Compound & Symmetry & System & Theory & Remark & Result \\
\hline
TaWS$_{2}$Te$_{2}$ & P-6m2 & - & rVV10 & - & density of states within about 0.4 eV of the Fermi level 0.680 states/eV per atom \\
NiCu$_{2}$Al$_{2}$ intermetallic & R3m & In atom occupying an Al lattice site (next to 6 Al and 6 Cu), 1 of 14 replaced & r²SCAN-L & - & density of states within about 0.4 eV of the Fermi level 0.493 states/eV per atom \\
Ir$_{2}$PdSi$_{2}$ (iridium palladium silicide) & P4/mbm & - & DFT-PBEsol & - & density of states within about 0.4 eV of the Fermi level 0.341 states/eV per atom \\
Hf3Ta3NbC7 & P1 & neutral Nb-on-Hf antisite (site 1 of 3), 28-atom cell & rMS-RPBEl & - & density of states within about 0.4 eV of the Fermi level 0.283 states/eV per atom \\
Ba$_{3}$Pt$_{4}$Sn$_{4}$ intermetallic & I-42m & - & DFT-r2SCAN & - & density of states within about 0.4 eV of the Fermi level 0.599 states/eV per atom \\
TiMo3Se2Te6 & P3m1 & neutral Mo vacancy (site 3 of 3), 36-atom cell & r²SCAN+rVV10 & - & density of states within about 0.4 eV of the Fermi level 0.436 states/eV per atom \\
Sr$_{3}$PdSn$_{3}$Bi$_{2}$ intermetallic & P31m & neutral Sr vacancy, 27-site supercell & DFT-PBEsol & - & density of states within about 0.4 eV of the Fermi level 0.450 states/eV per atom \\
Ti5FeN6 & C2/m & neutral Fe-on-Ti antisite (site 3 of 3), 36-atom cell & r²SCAN+rVV10 & not the ground state & density of states within about 0.4 eV of the Fermi level 0.386 states/eV per atom; spin polarisation near the Fermi level -20.13 %; net spin moment of the cell 15.52 μB; largest spin moment on one atom 3.429 μB \\